[PET-OMat-S (machine-learned potential)] Ag4Rh [I4/m]: volume per atom = 16.9 Å³ per atom
[r2SCAN] Al5AsSb4 [I-4], at 1 GPa: volume per atom = 27.6 Å³ per atom
[OFR2] AgBaC2 [P4/mmm]: volume per atom = 18.8 Å³ per atom
[TPSS] Be5Co [F-43m]: volume per atom = 8.0 Å³ per atom
[rVV10] Mo2RhS2Se4 [P3m1]: volume per atom = 21.1 Å³ per atom
[r2SCAN] MgRuGa [Pmmm], +1.6% biaxial strain in the (100) plane: volume per atom = 18.4 Å³ per atom
[PBEsol] Al4NP2Sb [P-4m2], -0.8% biaxial strain in the (110) plane: volume per atom = 18.8 Å³ per atom
[r2SCAN] CN2VW2 [C2]: volume per atom = 9.7 Å³ per atom
[PBEsol] GeHg2Sb4Sn [I-4]: volume per atom = 32.6 Å³ per atom
[SOGGA11] PbSSnTe [P2_1/m]: volume per atom = 27.8 Å³ per atom
[PBEsol] Mo4Nb3Ta [Pmmm]: volume per atom = 16.3 Å³ per atom
[SevenNet-0 (machine-learned potential)] AgGe2PtSr [I-4m2]: volume per atom = 21.3 Å³ per atom